Crystal; Theory; Magnetization M [μ_B/atom]
double perovskite Sr2CaTeO6; HSE06; 0.0